{"compound": "low-density non-crystalline InGaZnO4 (mass density 4.75 g/cm³)", "system": "Zn atom (bonded to 4 O at 1.94 to 2.01 Å), defect-free, melt-quenched sample 7", "method": "DFT-r2SCAN", "remark": "such values missed their lab check; a learned potential made the glass; the sign means little, as η is near 1", "quadrupole coupling C_Q of ⁶⁷Zn [MHz]": -14.0, "field-gradient asymmetry η": 1}